- Mo-doped Zn2SnO4 (P4122), 12.5% Mo_Zn, 3.1×10²¹ cm⁻³, neutral charge state, periodic dopant images, 6 O nearest neighbours, cell held at the pristine r2SCAN lattice: r2SCAN (remark: not checked against measurements) change in Fermi level penetration into the conduction band caused by the spin–orbit interaction (undoped host, rigid-band model, matched electron concentration) -0.001 eV